DFT results

## rhombohedral Hg<sub>2</sub>Mg<sub>3</sub>SSe<sub>4</sub> [R3m]
DFT (PBEsol) results
minimum optical phonon frequency ω<sub>min</sub> at the Γ point (imaginary modes negative): 19.37 cm⁻¹

## orthorhombic AlLa<sub>2</sub>Pb [Amm2]
TPSS results
density of states within about 0.2 eV of the Fermi energy: 1.052 states/eV per atom
mean Fermi speed: 2.263 10⁵ m/s

## monoclinic HfIr<sub>6</sub>Sc<sub>3</sub>Zr<sub>2</sub> [C2/m]
HISS results
calculated band-gap energy: 0.0 eV

## tetragonal BiIO<sub>2</sub>Zn [I4mm]
DFT (r2SCAN) results
formation energy from the elements: -1.2 eV/atom

## MgCd3S3Se [P3m1]
DFT (PBEsol) results
remark: without LO-TO splitting
highest-frequency Γ mode without LO–TO splitting: 316 cm⁻¹

## w-BN, +1.12% shear, axes [1-100] and [11-20]
DFT (PBEsol) results
E(ε) − E(0): 0.930 meV/atom
shear component of the stress tensor: 4.530 GPa

## Mg2La3Ag [P4/mmm]
hybrid DFT (HSE06) results
minimum optical phonon frequency ω<sub>min</sub> at the Γ point (imaginary modes negative): 55.79 cm⁻¹

## CaMgSbCl [R-3m], on the lattice of CaMgAsCl
DD-r²SCANH+SOC results
calculated direct gap E<sub>g</sub>,dir: 2.836 eV